Simulation summary

CdO8Ti3Zn (space group R3m, #160); HSE06; calculated band gap: 3.56 eV
zinc-blende Si0.5Ge0.5; r2SCANh; calculated band gap: 1.24 eV [expt.: Si0.5Ge0.5 (alloy, amorphous): optical gap 1.45 eV (film, hydrogenated a-Si,Ge:H, about 50 at.% Ge, glow discharge, Tauc plot)]
Zn2SeTe (space group R3m), (11-20) surface, 8.4 Å film; LDA; calculated band gap: 1.77 eV [expt.: bulk ZnSe0.5Te0.5 (alloy, F-43m): band gap 2.3 eV]
rhombohedral antimony triiodide (space group R-3, #148); HSE06; calculated band gap: 2.56 eV [expt.: band gap 2.3 eV]